Calculated properties

crystal & space group & case & theory & remark & result \\
\hline
MgZrCuAg & F$\bar{4}$3m & - & HISS+SOC & - & density of states within about 0.2 eV of the Fermi energy 0.372 states/eV per atom; mean carrier speed at the Fermi energy 5.738 10⁵ m/s \\
HfTa$_{2}$N & P4/nmm & at 4 gigapascals & r2SCAN & - & density of states within about 0.2 eV of the Fermi energy 0.610 states/eV per atom \\
Ta$_{2}$AlCo$_{5}$ & C222 & uniaxial strain ε = +1.2% along [100] & optB86b-vdW & - & density of states within about 0.2 eV of the Fermi energy 0.964 states/eV per atom; spin polarisation in the vicinity of the Fermi level -26.89 %; highest spin moment of any atom 0.907 μB \\
Cd3Zn2Sn & P4/mmm & - & r²SCAN+SOC & doubtful & density of states within about 0.2 eV of the Fermi energy 0.364 states/eV per atom \\
HfRhPdZn & I$\bar{4}$m2 & in the HfRhNiZn lattice & SCAN & - & density of states within about 0.2 eV of the Fermi energy 0.258 states/eV per atom; mean carrier speed at the Fermi energy 7.509 10⁵ m/s \\
PbBeSnTe$_{3}$ & Imm2 & - & LDA & - & density of states within about 0.2 eV of the Fermi energy 0.147 states/eV per atom \\
Ir$_{3}$Cu & R$\bar{3}$m & - & LDA & - & density of states within about 0.2 eV of the Fermi energy 0.764 states/eV per atom; mean carrier speed at the Fermi energy 5.766 10⁵ m/s \\
VCuN & P4/nmm & at 12 gigapascals & LAK & - & density of states within about 0.2 eV of the Fermi energy 0.497 states/eV per atom \\
BaGe$_2$PdSi & I4mm & +3% isotropic strain within the (100) plane & r²SCAN+SOC & - & density of states within about 0.2 eV of the Fermi energy 0.366 states/eV per atom; total energy per atom referenced to zero strain 12.97 meV per atom; average in-plane stress (tensile positive) 3.077 GPa \\
ScCuSi & P$\bar{6}$2m & - & HSE06 & - & density of states within about 0.2 eV of the Fermi energy 0.121 states/eV per atom \\
NbTaW2Si2 & Fmm2 & - & r²SCAN+SOC & - & density of states within about 0.2 eV of the Fermi energy 0.693 states/eV per atom \\
Ti$_{2}$TaMoSi$_{4}$ & Pmm2 & - & rSCAN & - & density of states within about 0.2 eV of the Fermi energy 0.467 states/eV per atom \\
MnFe$_{2}$ & Cmcm & (100) biaxial strain, ε = +2.4% & PBEsol & - & density of states within about 0.2 eV of the Fermi energy 1.249 states/eV per atom; total energy per atom referenced to zero strain 22.38 meV per atom; average in-plane stress (tensile positive) 14.43 GPa \\
Ti$_{4}$Si$_{3}$Ge & Cmmm & - & r2SCAN & - & density of states within about 0.2 eV of the Fermi energy 0.506 states/eV per atom \\
LaRhGa & C2/m & in the LaCuGa lattice & HSE06 & - & density of states within about 0.2 eV of the Fermi energy 0.587 states/eV per atom \\
MoCuAl & Imma & - & r2SCAN & - & density of states within about 0.2 eV of the Fermi energy 0.408 states/eV per atom; ħω_p (directional average) 3.299 eV; direction-averaged resistivity scaling figure of merit (ρ$_{0λ}$) 18.48 10⁻¹⁶ Ω m² \\